[r²SCAN+rVV10] P42/nmc ZrO2 containing 3.12 cation% Ge and non-compensating O vacancies on 3.12% of the O sublattice, fully relaxed, single Zr31GeO62 SQS: mean Born charge of germanium = 1.53 e, mean Born charge of zirconium = 5.48 e, mean Born charge of oxygen = -2.76 e
[r²SCAN+rVV10] tetragonal (P42/nmc) ZrO2 with Ge on 9.38% of the cation sites, stress-free, one quasi-random Zr29Ge3O64 cell (remark: the cell is held, and may deform if free): mean Born charge of germanium = 3.95 e, mean Born charge of zirconium = 5.41 e, mean Born charge of oxygen = -2.64 e